{"compound": "ordered ZnSe0.25S0.75", "space_group": "R3m, rhombohedral", "method": "r2SCAN", "hole effective mass in the ab plane [m₀]": 0.61, "mh* (∥ c) [m₀]": 29}
{"compound": "LiPbNpBr6", "space_group": "P-31c, trigonal", "method": "r2SCAN+rVV10", "hole effective mass in the ab plane [m₀]": 27, "mh* (∥ c) [m₀]": 26}
{"compound": "Ca4P6O19", "space_group": "P-1", "method": "r2SCAN", "effective hole mass along a direction tilted 3° from the c axis [m₀]": 19}
{"compound": "C7H6N2O2S", "space_group": "Pna21", "method": "r2SCAN+rVV10", "mh* along a [m₀]": 2.1, "mh* (∥ c) [m₀]": 37}
{"compound": "Rb2O2H2SeCl4", "space_group": "Cmc21", "method": "r2SCAN", "b-axis hole effective mass [m₀]": 1.5, "mh* along a [m₀]": 1.6, "mh* (∥ c) [m₀]": 9.2}
{"compound": "K3LuCl6", "space_group": "R-3, rhombohedral", "method": "r2SCAN+rVV10", "hole effective mass in the ab plane [m₀]": 7.8, "mh* (∥ c) [m₀]": 3.0}
{"compound": "Ba2SnP2", "space_group": "P21/c, monoclinic", "method": "r2SCAN+rVV10", "b-axis hole effective mass [m₀]": 0.80, "effective mass of holes at 14° to the bc-plane normal [m₀]": 0.85, "effective hole mass along a direction tilted 14° from the c axis [m₀]": 1.1}
{"compound": "CmZnPO", "space_group": "R-3m, rhombohedral", "method": "r2SCAN", "hole effective mass in the ab plane [m₀]": 0.41, "mh* (∥ c) [m₀]": 6.8}
{"compound": "Ga2GeTe", "space_group": "I-42d", "method": "r2SCAN+rVV10", "hole effective mass in the ab plane [m₀]": 0.29, "mh* (∥ c) [m₀]": 0.36}
{"compound": "Rb2Li2CaBr6", "space_group": "C2/m", "method": "r2SCAN+rVV10", "b-axis hole effective mass [m₀]": 1.4, "effective hole mass along a direction tilted 12° from the c axis [m₀]": 1.9, "effective mass of holes at 12° to the bc-plane normal [m₀]": 22}
{"compound": "KCrP2Se4S3", "space_group": "C2, monoclinic", "method": "r2SCAN+rVV10", "effective hole mass along a direction tilted 13° from the c axis [m₀]": 2.5, "effective mass of holes at 13° to the bc-plane normal [m₀]": 4.6, "b-axis hole effective mass [m₀]": 17}
{"compound": "Rb5Fe3O6", "space_group": "I-42d, tetragonal", "method": "r2SCAN+U", "hole effective mass in the ab plane [m₀]": 14, "mh* (∥ c) [m₀]": 5.8}
{"compound": "CsLiPbF6", "space_group": "P312, trigonal", "method": "r2SCAN", "hole effective mass in the ab plane [m₀]": 8.3, "mh* (∥ c) [m₀]": 4.6}
{"compound": "BaNd2FeS5", "space_group": "I4/mcm, tetragonal", "method": "r2SCAN", "hole effective mass in the ab plane [m₀]": 4.5, "mh* (∥ c) [m₀]": 2.8}
{"compound": "TlMgNpBr6", "space_group": "P-31c, trigonal", "method": "r2SCAN+rVV10", "hole effective mass in the ab plane [m₀]": 18}
{"compound": "RaGdFe2O5", "space_group": "P4/mmm, tetragonal", "method": "r2SCAN+U", "hole effective mass in the ab plane [m₀]": 4.8, "mh* (∥ c) [m₀]": 0.70}